ZrSi2C3 in Imm2, -2.4% biaxial strain in the (100) plane by HSE06 => lattice parameter a 3.243 angstrom, b 9.670 angstrom, lattice constant c 4.447 angstrom, density ρ 4.369 g cm⁻³, avg. NN distance r_NN 1.896 angstrom, distance from zirconium to the closest atom in its first coordination shell 2.129 angstrom
2H-GeC by PET-MAD-S 1.6 (machine-learned potential) => cell volume per atom 11.9 A^3/atom
LuNbSe4 in P2/c by HSE06 => highest Γ-point phonon frequency of the simulation cell 289.8 1/cm
MgGaBi in F-43m by LDA => cell volume per atom 25.3 A^3/atom